Calculated properties

According to r2SCAN with HSE06 band edges, Ar_i in ordered Ga0.125Al0.875N in Cm (ordered alloy) (remark: the carriers may be the host's own; a lower state may be missing; such peaks were too low in GaN) has an emission peak energy for radiative electron capture in charge state +1 of 2.75 eV.

At the LDA on r2SCAN+rVV10 geometries level, the short-circuited TiN(111)/Pca2_1-HfO2(001)/TiN(111) heterostructure with each electrode terminated by its Ti plane (8 cation planes thick, rock-salt TiN strained to fit the film, abrupt single-domain model, polarization counted from cubic fluorite, polarized from bottom to top, with one O moved from the film's outermost layer into the electrode at the top interface, one per 79 Å², neutral cell) (remark: the same calculation in r2SCAN+rVV10 missed its lab check; an electrode reconstructed; the defect may be spread over several sites) shows a net energy of relocating that O atom into the electrode of -0.19 eV.

According to PBE0-D3(BJ)/SMD//B3LYP-D4, the aqueous cleavage of the Ti-N bond of Ti(OH)3-NHTi(OH)3 (a cluster model of the oxidised surface of a nitride of Ti) by H2O2 (keeping its O-O bond) (3 further explicit waters, etchant at 1 mol/L, a path on which the metal first binds the new group) (remark: this method missed its lab check; the metal has fewer neighbors than in many solids, so may react far more easily than its film; the metal may hold too few waters; ωB97M-V's barriers on metals are below measured ones; forms with a further bridge, which can be much lower, were left out) has an overall free-energy barrier ΔG‡ (25 °C, largest climb from the reactants or any earlier minimum) of 32.2 kJ mol⁻¹ and a log10 of the reaction rate per bond in 1/s from the Eyring equation at 25 °C with 1 M etchant of 7.2.

According to hybrid DFT (HSE06), a vacancy of O next to a vacancy of O in ZrSiO4 in I41/amd (charge -1, spin 1/2, about C2 symmetry, nucleus: Zr with 6 O at 2.23 to 2.32 Å, with the most spin) (remark: hardly checked against measurements for such a metal; this charge is never the stable one; the orbital term is left out, and may be large; the isotropic part lacks core polarization) has an anisotropic component (A∥ − A_iso)/2 of the ⁹¹Zr hyperfine tensor of 23.3 MHz.

According to G0W0@ωB97X-D3(BJ)//ωB97X-D3(BJ), gaseous MoF(OH) (name: fluoro(hydroxo)molybdenum) (remark: not checked against measurements) has an E_B of occupied level 1 (numbered from the HOMO, degenerate levels grouped) of 8.4 eV, an E_B of occupied level 2 (numbered from the HOMO, degenerate levels grouped) of 8.6 eV, an E_B of occupied level 3 (numbered from the HOMO, degenerate levels grouped) of 9.6 eV, an E_B of occupied level 4 (numbered from the HOMO, degenerate levels grouped) of 12.2 eV, an E_B of occupied level 5 (numbered from the HOMO, degenerate levels grouped) of 12.4 eV and an E_B of occupied level 6 (numbered from the HOMO, degenerate levels grouped) of 12.9 eV.

According to rev-vdW-DF2, the band of the antisymmetric Hf-N stretch of N bonded to two C and Hf (mixed with the rock of CH3 bonded to N; symmetric N-C stretch of CH3 bonded to N; one mode per cell) at the reacting site after the step Ge-O-H* + Hf(NMe2)4 → Ge-O-Hf(NMe2)3* + HNMe2 (earlier: GeCl4 binds at O-H and loses Cl as HCl, then H2O replaces the grafted group's Cl with OH, releasing HCl (three times)) on α-cristobalite SiO2(101) with 4.9 single silanols per nm² (1.6 nm² cell) (remark: such values missed their lab check in r2SCAN+rVV10; the product may have lower forms) has a harmonic normal-mode frequency of 528 cm-1.

According to r2SCAN+rVV10, the etch step (*N)2(*NH)SiCl + HF(g) → (*N)2SiClF + *NH2 (HF breaking the Si-N back bond (to *NH)) on β-Si3N4(0001) slab covered with 6.0 Cl/nm² and 6.0 NH/nm² (1.50 nm² surface cell) (remark: one edge is a state of the slab's back) has a pre-reaction highest occupied energy level of the slab with respect to vacuum of -6.42 eV and a vacuum-aligned LUMO level of the starting slab of -1.85 eV.

According to RPBE//r2SCAN+rVV10, the reaction PHC(CH3)3* → PH2* + CH2C(CH3)2(g) (β-hydride elimination; the group's β H atom goes to the P atom that bore the alkyl) at the two atoms of one dimer (Ge-PHC(CH3)3 and Ge-H) on otherwise hydrogen-covered germanium (001)-(2×1) surface (2.56 nm² surface cell) (remark: not checked against measurements) has a ΔE to the non-interacting products (reaction energy) of 0.26 eV, a ΔE(ads. products), pre-desorption reaction energy of 0.51 eV and an energy of desorption of the gaseous product of -0.24 eV.

At the r2SCAN+rVV10 level, a shorted capacitor of wurtzite Al0.67Sc0.33N (0001) between W(110) electrodes (10 cation planes thick, ordered alloy with zigzag chains of the rarer cation, bcc W strained to fit the film, abrupt single-domain model, at the interface that the polarization points toward) (remark: not checked against measurements) shows a number of contacts per unit area between film N and electrode W atoms of 1.2 per nm², a shortest contact distance between film N and electrode W atoms of 2.68 Å, a ⟨d⟩ of N(film)–W(electrode) contacts of 2.68 Å, a number of contacts per unit area between film Al and electrode W atoms of 19.3 per nm², a shortest contact distance between film Al and electrode W atoms of 2.75 Å and a ⟨d⟩ of Al(film)–W(electrode) contacts of 3.03 Å.

According to DFT (r2SCAN), I_i in AlRu in Pm-3m (another low site, I takes a site of Al and pushes that atom out, I next to 7 Ru and 5 Al, host Al/Ru displaced off the lattice sites, 0.13 Å from the nearest ideal Al site) (remark: not checked against measurements; the lowest interstitial has a host atom off its site, which may take a high barrier to reach; the small cell strains the interstitial, raising its energy) has an energy relative to the most stable r2SCAN site (I with 8 Ru and 5 Al neighbors, host Al displaced off the lattice sites) excluding zero-point energy of 0.00 eV.

According to HSE06 ΔSCF on r2SCAN+rVV10 geometries, an S atom (bonded to 2 O, and to O of the surface) of intact adsorbed SO2 on hydroxyl-covered monoclinic HfO2(-111) with OH densities of 2.3 nm⁻² (terminal) and 2.3 nm⁻² (bridging) (coverage = 0.76/nm2) (remark: not checked against measurements; less sure, as electrons probably drifted into a level that the hole pulls down) has a S 2p3/2 chemical shift referenced to the sulfur atom bonded to 2 O in the free SO2 molecule of -2.23 eV.

At the hybrid DFT (HSE06) level, F on O's site in amorphous In-Ga-Zn oxide (In:Ga:Zn = 1:3:2) (at an O site originally bonded to Ga at 1.84 Å, Zn at 1.88 Å, In at 2.22 Å) (remark: a learned potential made the glass; not checked against measurements; one site in one model) shows a Fermi level, counted upwards from the conduction band minimum, at which the ion takes two electrons and parts into a neutral O vacancy and a distant ion (charge +1) of 0.26 eV.